Within PBEsol, the point defect V_Si[0] (site 2 of 3) in Ge₃Si₃N₈ (Pm) (periodic cell with 28 atoms) (remark: doubtful: the moment doesn't fit the electron count, so bands are partly filled on this k-mesh) is found to have a theoretical maximum gap around the Fermi energy of 2.301 eV and a theoretical E_gap (HOMO-LUMO) of 0.000 eV.

The point defect V_Zn[0] (next to 1 Se and 3 Te) in Zn₂SeTe (R3m) (28-atom cell, chemical potentials of the pure elements) was studied in PBEsol, where its E_f equals 2.04 eV.

Ti₅C₂N₃ (R3̄m) was studied in LDA (remark: doubtful: it includes the strain energy of another functional's geometry), where its E_f equals -1.71 eV/atom.

Within PBEsol, Mg₂Sn₃Ge₃O₈ (Pm) is found to have a direction-averaged hole mass mh (harmonic mean) of 3.094 m₀.

Within rVV10, a free-standing 2D crystal of GeBi₂Te₄ (R3̄m) (1L nanosheet) is found to have an energy of cleavage of 0.42 J/m2.

Within PBE, Sc₂In₂AlGa₃O₁₂ (R3) is found to have an electron effective mass of 0.30 m₀.

Within LDA, the (112̄0) face of cobalt nickel silicide CoNiSi₄ (R3̄m) (thickness t = 3.8 Å) is found to have a surface energy γ of 1.88 J/m2.

the scandium aluminum gallium oxide ScAlGa₂O₆ (R3) was studied in SevenNet-l3i5 (machine-learned potential), where its ΔE_mix vs. R3̄ AlGaO₃ and R3̄ ScGaO₃ equals 21.29 meV atom⁻¹.

A free-standing 2D crystal of SnGeSeTe (Pm) (1L nanosheet) was studied in HSE06@PBE (remark: doubtful), where its EA equals 3.20 eV.

Within PBE, the point defect Si_Cu[0] in ZrCuSiAs (P4/nmm) (32-atom cell, chemical potentials of the pure elements) is found to have an E_f of 2.06 eV.

Within PBE, a (001) surface slab of hafnium oxide HfO₂ (thickness ≈ 10 Å, Se substituted for the outermost O) is found to have a theoretical VBM–CBM gap of 2.04 eV.

A free-standing 2D crystal of tungsten molybdenum telluride WMoTe₄ (C2/m) (3 layers thick) was studied in PBE, where its theoretical direct band gap equals 0.884 eV.

The point defect Sb_Se in MnSe₂O₆ (P2₁/c) (with 12.5% antimony) was studied in WC, where its M_tot per cell equals 11 μB and its highest spin magnetic moment among all atomic sites equals 2.674 μB.

Within PBE, the point defect Hf_Ti in rock-salt TiC (1 in every 16 substituted) is found to have a DOS within ~0.4 eV of EF of 0.154 states/eV per atom.

The (010) face of gallium aluminum nitride GaAl₃N₄ (Cm) (thickness t = 6.3 Å) was studied in LDA (remark: doubtful: it includes the strain energy of another functional's geometry), where its surface energy γ equals 2.37 J/m2.

Within PBEsol, the (100) face of aluminum gallium nitride AlGaN₂ (Pca2₁) (thickness t = 13.7 Å) is found to have an EA of 3.68 eV.